Formula	System	Theory	Remark	Result
short-circuited metal-ferroelectric-metal capacitor of P4mm PbTiO3(001) with RuO2-terminated SrRuO3(001) as the metal	17 cation planes thick, ending in PbO, cubic perovskite SrRuO3 strained to fit the film, abrupt single-domain model, with Ca in place of all the outermost cations at its top interface, polarized away from the top interface, at the interface that the polarization points away from	r²SCAN+rVV10	not checked against measurements	areal density of contacts from the film's O to the electrode's Ru 6.6 per nm²; shortest length of contacts from the film's O to the electrode's Ru 1.89 Å; mean length of contacts from the film's O to the electrode's Ru 1.89 Å; areal density of contacts from the film's Ca to the electrode's Ru 26.6 per nm²; shortest length of contacts from the film's Ca to the electrode's Ru 3.54 Å; mean length of contacts from the film's Ca to the electrode's Ru 3.54 Å
short-circuited Ru(0001)/Pca2_1-HfO2(111)/Ru(0001) heterostructure	6 cation planes thick, hcp Ru strained to fit the film, abrupt single-domain model, polarization counted from cubic fluorite, with 1/2 O added for each outermost cation at its top interface, polarized toward the top interface, at the interface that the polarization points away from	r²SCAN+rVV10	not checked against measurements	areal density of contacts from the film's O to the electrode's Ru 11.1 per nm²; shortest length of contacts from the film's O to the electrode's Ru 1.98 Å; mean length of contacts from the film's O to the electrode's Ru 2.20 Å; areal density of contacts from the film's Hf to the electrode's Ru 33.4 per nm²; shortest length of contacts from the film's Hf to the electrode's Ru 2.99 Å; mean length of contacts from the film's Hf to the electrode's Ru 3.45 Å